Within DFT-HSE06, Cl interstitial in amorphous In-Ga-Zn-O (In:Ga:Zn = 5:1:6) (at a site where it rests at charge -1 as a chloride ion, with Cl bonded to Zn at 2.32 Å, Zn at 2.38 Å, In at 2.97 Å, Fermi level at the conduction band minimum, against ½Cl2) (remark: a learned potential made the glass; not checked against measurements; one site in one model) is found to have a formation energy (charge -1) of -0.49 eV.
Within scalar-relativistic LDA, an isolated system of one neutral selenium atom and one neutral thallium atom (lowest electronic state found, unrestricted calculation) (remark: unlike r2SCAN's) is found to have a net number of unpaired spins (0.4 Å apart) of 3 and a net number of unpaired spins (0.45 Å apart) of 1.
tetragonal (P42/nmc) Hf₀.₅Zr₀.₅O₂ co-doped with Gd on 6.25% and Ce on 3.12% of the cation sites, with compensating vacancies on 1.56% of the O sites (zero external stress, random alloy modelled by one Zr₁₅Hf₁₄Gd₂CeO₆₃ SQS) was studied in r²SCAN+rVV10, where its mean Bader charge of Gd equals 2.22 e, its mean Bader charge of Hf equals 2.73 e, its mean Bader charge of Zr equals 2.70 e, its mean Bader charge of Ce equals 2.42 e and its mean Bader charge of O equals -1.36 e.
Within DFT-PBEsol, fluorine solute at the Σ7 CSL symmetric tilt boundary (321)[1̄11] in fcc rhodium (one impurity atom per 0.81 nm²) (remark: the same calculation in r2SCAN missed its lab check) is found to have a segregation energy from a substitutional site in bulk Rh (negative if bound) (most stable site) of -1.46 eV.
Within a collision-limit estimate on ωB97M(2)//PBE0-D3(BJ), the gas-phase reaction SiCl2(OH)2 → SiCl2(OH) + OH (remark: not checked against measurements) is found to have a log10 of an upper bound on the high-pressure rate constant in s⁻¹ (200 °C) of -42.2, a log10 of an upper bound on the high-pressure rate constant in s⁻¹ (300 °C) of -31.6 and a log10 of an upper bound on the high-pressure rate constant in s⁻¹ (400 °C) of -24.1.
ZnCl₂* → ZnCl* + Cl* on Co(0001) was studied in RPBE//rev-vdW-DF2 (remark: this method puts whole depositions too far uphill), where its reaction energy (each species adsorbed separately) equals -0.80 eV.
The reaction 2 C6H5S* → (C6H5S)2 at a full inhibitor layer of benzenethiol (bound by PhSH → C6H5S* + ½ H2; 5.4 per nm²) on bare Cu(111) (1.48 nm² cell) was studied in rev-vdW-DF2//r²SCAN+rVV10 (remark: r2SCAN+rVV10 missed its lab check on layers' densities and losses), where its reaction energy (to the separated products) equals 1.85 eV.
Within DFT-r2SCAN, wurtzite ZnO with 25% Ca on the cation sublattice (stress-free, one Zn₃₆Ca₁₂O₄₈ SQS, most favourable unconstrained ferroelectric reversal path identified in a cell of 48 f.u.) (remark: not checked against measurements) is found to have a switching barrier of 42.8 meV per formula unit.